Simulation summary

compound	space group	case	method	remark	result
monoclinic lithium boron nitride	-	-	r2SCAN	-	r2SCAN-calculated gap in the absence of spin-orbit effects 4.00 eV
CaMnFeP2	I-4m2	-	r2SCAN	-	average volume per atom 16.8 A^3/atom
ZrV4Mo5	P4/mmm	-	r2SCAN	-	average volume of zirconium atoms by Bader partitioning 14.5 Å^3; average volume of vanadium atoms by Bader partitioning 10.9 Å^3; average volume of molybdenum atoms by Bader partitioning 18.6 Å^3
Y2Ni3PdP4	P-4m2	-	r2SCAN	metallic, and in good metals electrons carry most of the heat	Pugh's ratio B/G 2.40; longitudinal sound velocity 5.98 km/s; transverse elastic wave velocity vt 3.09 km/s; average speed of sound 3.46 km/s; Debye temperature θD 420 K; minimum phonon thermal conductivity 1.1 W/m·K
Na3PuSb2Te6	C2/m	-	r²SCAN+rVV10	-	minimum antimony–tellurium bond distance d_min 3.07 Å; minimum plutonium–tellurium bond distance d_min 3.14 Å; minimum sodium–tellurium bond distance d_min 3.17 Å
monoclinic Li₃Y₂NpSe₆	C2/m, No. 12	-	r2SCAN	-	magnetic moment 0.33 Bohr magnetons per atom
cubic AgAlCr₄Te₈	F4̄3m, No. 216	-	r²SCAN+rVV10	-	μ_0M_s 0.37 T
MnPaTiO6	C2/c	-	r²SCAN+U	-	average volume per atom 12.2 A^3/atom
monoclinic potassium trimolybdate	C2/c, No. 15	-	r2SCAN	-	C11 39.0 GPa; C12 15.2 GPa; C13 26.7 GPa; C22 31.4 GPa; C23 18.1 GPa; C33 41.8 GPa
tetragonal Mg₃Au₄In	P4/mmm, No. 123	-	r2SCAN	-	density of electronic states at εF 0.25 per eV per atom
tetragonal TaNi₁₄Sn	P4/mmm, No. 123	-	r2SCAN	-	number of 5p electrons per tin atom in filled states 3.1; occupied Sn 5p band center relative to the Fermi level -4.87 eV
monoclinic ordered BaSe₀.₂₅S₀.₇₅	P2/m, No. 10	-	r²SCAN+rVV10	-	number of 5p electrons per barium atom in filled states 6.0; occupied Ba 5p band centre relative to the VBM -12.21 eV; number of 4p electrons per selenium atom in filled states 5.4; occupied Se 4p band centre relative to the VBM -1.14 eV; number of 3p electrons per sulfur atom in filled states 5.5; occupied S 3p band centre relative to the VBM -1.30 eV
NdMoBO6	P21/c	-	r2SCAN	-	average volume of neodymium atoms by Bader partitioning 16.0 Å^3; average volume of molybdenum atoms by Bader partitioning 10.1 Å^3; average volume of boron atoms by Bader partitioning 1.4 Å^3; average volume of oxygen atoms by Bader partitioning 14.1 Å^3
tetragonal RuPtGa₂	P4/mmm, No. 123	Mössbauer hyperfine parameters of 99Ru	r2SCAN	-	isomer shift (IS) at the Ru site relative to Ru metal -0.65 mm/s; Ru Mössbauer quadrupole coupling constant e²qQ 0.13 mm/s; electric field gradient Vzz at Ru 1.65 ×10²¹ V/m²; asymmetry parameter of the electric field gradient at Ru 0.00
monoclinic La₃NiIn	C2/m, No. 12	-	r2SCAN	-	number of 5d electrons per lanthanum atom in filled states 2.3; occupied La 5d band center relative to the Fermi level -1.44 eV; number of 4f electrons per lanthanum atom in filled states 0.1; occupied La 4f band center relative to the Fermi level -1.20 eV; number of 3d electrons per nickel atom in filled states 8.8; occupied Ni 3d band center relative to the Fermi level -2.02 eV
SrInF5	C2/c	-	r2SCAN	-	energy above the hull (EAH) 0.0 meV atom⁻¹; cohesive energy of the solid 4.68 eV/atom; mass density 5.54 g cm⁻³
orthorhombic Mn₃Rh₄Al	Pmmm, No. 47	-	r2SCAN	-	calculated Eg 0.00 eV
BaAgMgF7	P21/c	-	r2SCAN	-	effective electron mass in the a direction 22 m0
triclinic Cd(CH₄N₂S)₂(SCN)₂·2H₂O	P1̄, No. 2	-	r²SCAN+rVV10	-	C44 9.2 GPa; C55 7.7 GPa; C66 5.2 GPa; C14 -2.7 GPa; C15 -2.9 GPa; C16 3.4 GPa
rhombohedral Li₃Sc₃HfSe₈	R3̄m, No. 166	-	r²SCAN+SOC	-	SOC-induced split-off energy of the valence band 0.46 eV; valence-band spin splitting Δv 0.00 meV; valence-band spin-splitting constant 0.00 eV Å; CB split-off energy 0.059 eV; CB spin splitting 0.00 meV
rhombohedral Zr₃N₂	R3̄m, No. 166	-	r2SCAN	-	electric field gradient Vzz at N -0.49 ×10²¹ V/m²; asymmetry parameter of the electric field gradient at N 0.00; modulus of the nitrogen nuclear quadrupole coupling e²Qq/h 0.243 MHz; highest NQR transition frequency for N 0.182 MHz
monoclinic Sc₃Zr₂	C2/c, No. 15	-	r2SCAN	-	minimum scandium–zirconium bond distance d_min 3.15 Å; smallest scandium–scandium separation d_min 3.16 Å
orthorhombic TiVO₄	Cmmm, No. 65	-	r²SCAN+U	-	Pugh's ratio B/G 1.99; longitudinal sound velocity 9.70 km/s; transverse elastic wave velocity vt 5.32 km/s; average speed of sound 5.93 km/s; Debye temperature θD 816 K; minimum phonon thermal conductivity 2.4 W/m·K
orthorhombic Fr₅AuH₄	Immm, No. 71	-	r²SCAN+rVV10	-	mean Bader charge on francium atoms 0.76 e; mean Bader charge on gold atoms -0.80 e; mean Bader charge on hydrogen atoms -0.76 e